Q: What does r2SCAN give for Mn at the Σ3 symmetric tilt GB (coherent twin, plane (112), axis [11̄0]) in bcc Mo (taking the place of molybdenum atoms, 8.22 solute atoms per square nanometre) (remark: the solute changed the boundary's structure)?
A: The shortest Mn–Mo interatomic distance is 2.65 Å, the closest Mn-Mn approach is 2.73 Å, the Bader charge q_B of the Mn impurity is 0.25 e, the normal expansion relative to the clean grain boundary is -0.10 Å and the Mn solute magnetic moment is 3.48 Bohr magnetons.